{"compound": "CoAl", "space_group": "Pm3̄m, No. 221", "system": "oxygen interstitial, most favorable position, O surrounded by 2 Co and 4 Al atoms, with respect to O in gaseous O₂", "method": "RPBE on rescaled r2SCAN geometries", "remark": "not checked against measurements; run without spin, though r2SCAN would give the crystal moments", "heat of solution without zero-point correction [eV]": 0.38, "solution energy including r2SCAN zero-point energy [eV]": 0.41}
{"compound": "gas-phase EI fragmentation pathway AlOCl + e⁻ → AlCl + O⁺ + 2e⁻", "method": "CCSD(T)//ωB97X-D3(BJ)", "remark": "not checked against measurements", "reaction threshold energy from thermochemistry at 0 K [eV]": 17.84}
{"compound": "baddeleyite-type HfO₂", "system": "titanium on the hafnium site, total spin moment of 1 μB in the +1 charge state and 0 μB in the 0 charge state", "method": "HSE06 hybrid DFT", "remark": "such values missed their lab check", "ħΩ (charge +1, +1/0 configuration coordinate) [meV]": 30, "lattice relaxation energy in charge state 0, starting from the relaxed structure of charge state +1 [eV]": 1.30, "Huang-Rhys parameter for charge state 0, from the relaxed geometry of charge state +1": 34, "ħΩ (charge 0, +1/0 configuration coordinate) [meV]": 33, "emission linewidth at 0 K for electron capture by the +1 charge state [eV]": 0.56}
{"compound": "ZrO₂", "space_group": "P4₂/nmc, No. 137", "system": "sodium interstitial", "method": "HSE06 hybrid DFT", "remark": "a lower state may be missing; this method missed its lab check on levels", "ZPL position for hole capture by a center of charge 0 [eV]": 5.51, "Franck–Condon relaxation energy on hole trapping by the 0 charge state [eV]": 0.89, "average phonon energy ⟨ħω⟩ for hole trapping at a defect of charge 0 [meV]": 72, "lower bound on the HR factor for hole capture at charge 0": 12.3, "classical hole capture barrier (q = 0) [eV]": 6.03, "PL band maximum ħω_max for radiative capture of a VBM hole in charge state 0 [eV]": 4.63}
{"compound": "bare α-Al2O3(0001)", "system": "recoil ejection of Al from the surface, kick 25° from the outward normal at a random open azimuth to the Al atom, which has 3 Al-O bonds to the surface and is outermost, 1.37 nm² cell at 0 K", "method": "r2SCAN molecular dynamics", "remark": "not checked against measurements; from the kinematics of one elastic head-on hit from behind, so not a sputtering threshold", "He ion energy at which the maximum energy transfer equals the threshold recoil energy [eV]": 40.1, "Ne ion energy at which the maximum energy transfer equals the threshold recoil energy [eV]": 18.4, "Ar ion energy at which the maximum energy transfer equals the threshold recoil energy [eV]": 18.7, "Kr ion energy at which the maximum energy transfer equals the threshold recoil energy [eV]": 24.5, "Xe ion energy at which the maximum energy transfer equals the threshold recoil energy [eV]": 31.9, "lowest primary electron energy able to impart the threshold recoil [keV]": 187}
{"compound": "amorphous SiO₂ with 4.1 OH/nm²", "system": "trichloro(cyclopentadienyl)hafnium adsorbed on a full inhibitor layer of bis(dimethylamino)dimethylsilane (bound by SiMe2(NMe2)2 + H* → SiC4H12N* + C2H7N; 2.1 per nm²), less one molecule per cell,, in-plane cell area 1.45 nm²", "method": "r2SCAN+rVV10", "remark": "one patch of a glass that a learned potential made; the reference layer relaxed to a lower form; the slab has a lower form", "d_min(H_molecule–O_surface) [Å]": 2.30, "elevation of the precursor's Hf above the highest non-hydrogen atom of the undisturbed layer [Å]": 0.2, "sum of the Bader net atomic charges over the adsorbed molecule [e]": 0.01}
{"compound": "diamond cubic Si", "space_group": "Fd-3m", "system": "interstitial N next to interstitial O, charge +1, Cs symmetry, local vibrational mode: the highest of 6", "method": "r2SCAN meta-GGA", "change in harmonic vibrational frequency on ¹⁵N labelling of the ¹⁴N atom of the defect [1/cm]": -27.8, "Δω_harm (¹⁶O → ¹⁸O at the defect O) [1/cm]": -2.4}
{"compound": "pristine MgO (100) facet", "system": "surface O atom (bonded to 5 Mg, and to C of the adsorbate; 0.1 Å above the adsorbate-free surface's top heavy atom) beside intact adsorbed CO2, surface coverage 0.71 nm⁻²", "method": "r2SCAN ΔSCF on r2SCAN+rVV10 geometries", "binding energy Eb of the oxygen 1s level with respect to the vacuum level of the surface without adsorbates (calibrated to one measured line) [eV]": 536.35, "O 1s binding energy shift relative to the substrate peak [eV]": 2.48, "initial-state contribution to the O 1s core-level shift relative to the substrate peak [eV]": 2.19, "core-hole screening contribution to the O 1s BE shift relative to the substrate signal [eV]": 0.29}
{"compound": "β-Ga₂O₃ (010), clean surface", "system": "ligand transfer O* + SiF4 → O-SiF3* + F*, which hands F to a top Ga atom (originally bonded to 3 O), 1.37 nm² slab cell", "method": "rev-vdW-DF2//r2SCAN+rVV10", "remark": "not checked against measurements; the surface is metastable, as it has a lower form", "E_ads of the reactant prior to reaction (more negative = stronger binding) [eV]": -1.59, "reaction energy with the separated reactants as the zero of energy [eV]": -1.74, "E_rxn at the lowest-energy site found, separated reactants → product [eV]": -2.15}
{"compound": "isolated neutral Al–La atom pair", "system": "pair energy minus the sum of the isolated-atom energies, lowest state found", "method": "scalar-relativistic MP2", "remark": "not checked against measurements", "pair potential V(r) at r = 0.25 Å [eV]": 7732.9, "pair potential V(r) at r = 0.3 Å [eV]": 5146.0, "pair potential V(r) at r = 0.35 Å [eV]": 3519.4, "pair potential V(r) at r = 0.4 Å [eV]": 2458.8, "pair potential V(r) at r = 0.45 Å [eV]": 1774.3, "pair potential V(r) at r = 0.5 Å [eV]": 1322.8}
{"compound": "gas-phase dissociative ionization e⁻ + ZnCl2(NHMe2) → ZnCl(NHMe2)⁺ + Cl + 2 e⁻", "method": "r2SCAN-D4//ωB97X-D3(BJ)", "remark": "not checked against measurements", "reaction threshold energy from thermochemistry at 0 K [eV]": 10.56}
{"compound": "a-InGaZnO (In:Ga:Zn = 10:1:1) with one O atom replaced by N", "system": "at an O position whose bonds to In were 2.11, 2.18, 2.20 and 2.44 Å long before the defect was created", "method": "r2SCAN meta-GGA", "remark": "a learned potential made the glass; not checked against measurements, and a related check on crystals missed; the RPA puts such levels lower in energy; one site in one model", "(+1/-1) charge transition level below the CBM [eV]": -0.02}